[DFT-PBEsol] rutile SnO2 (P42/mnm), (001) surface, 6.4 Å film: surface energy = 1.83 J/m²
[PET-OMat-S (machine-learned potential)] monoclinic Ti₅VN₆ (C2/m), (100)-oriented surface, 18.8 Å film: surface energy = 0.97 J/m²